First-principles data

Al5NAs3Sb [P1] / HSE06 hybrid DFT / calculated gap between filled and empty levels: 0.000 eV / calculated widest gap near the Fermi level: 0.228 eV
Ga₄W [Im-3m], substitutional Mn on the W site, site fraction 1/5 / GGA-PBEsol / calculated gap between filled and empty levels: 0.000 eV
BiCsO₂ [C2/c], neutral Bi vacancy, supercell size: 32 atoms / DFT-LDA / calculated gap between filled and empty levels: 0.395 eV
InGaPSb [P3m1] / GGA-PBEsol / calculated gap between filled and empty levels: 0.000 eV
CdPbSeTe [P1], substitutional In on the Pb site (next to 3 Se), site fraction 1/9 / rVV10 / calculated gap between filled and empty levels: 0.000 eV
antifluorite Mg2Ge [Fm-3m], neutral Ge-on-Mg antisite, 24-atom cell / HSE06 hybrid DFT / calculated gap between filled and empty levels: 0.000 eV
huanzalaite (magnesium wolframate), substitutional Cd on the W site, site fraction 1/4 / DD-r2SCANH / calculated gap between filled and empty levels: 1.786 eV / net spin moment of the cell: 4 μB / largest spin moment on one atom: 0.924 μB
ordered Sn₀.₄Ge₀.₆S₀.₂Se₀.₈ [Cm], neutral Ge vacancy (site 1 of 3), supercell size: 30 atoms / TM / calculated gap between filled and empty levels: 0.000 eV
Ta2VO6 [P42/mnm], Te substituting for Ta, 1 in 8 / DFT-LDA (remark: not the ground state) / calculated gap between filled and empty levels: 0.000 eV
zirconium triselenide [P2₁/m], substitutional Zn on the Se site (site 2 of 3), site fraction 1/24 / HSE06 hybrid DFT / calculated gap between filled and empty levels: 0.000 eV
Al₂Ru [I4/mmm] / OFR2 / calculated gap between filled and empty levels: 0.000 eV
Pb2SSe [P4/nmm], neutral Se vacancy, 32-atom cell / rMS-RPBEl / calculated gap between filled and empty levels: 0.000 eV
ordered Hf₀.₈Zr₀.₂Se₁.₆Te₀.₄, neutral Zr antisite on the Hf site (site 2 of 4) in a sheet, supercell size: 30 atoms / sX-LDA (remark: doubtful: the cell may not be fully relaxed) / calculated gap between filled and empty levels: 0.140 eV
ordered Cd₀.₄Hg₀.₆Te [Cm], neutral Cd antisite on the Hg site (site 2 of 2), supercell size: 30 atoms / GGA-PBEsol / calculated gap between filled and empty levels: 0.000 eV
CsI₆Ta [C2/c], neutral I vacancy (site 1 of 3), supercell size: 32 atoms / DD-RSH-CAM / calculated gap between filled and empty levels: 1.032 eV / net spin moment of the cell: 1 μB / largest spin moment on one atom: 0.726 μB
CaS₄Sn₃ [Cmmm], substitutional As on the S site (next to 2 Ca and 4 Sn), site fraction 1/16 / HSE06 hybrid DFT / calculated gap between filled and empty levels: 0.000 eV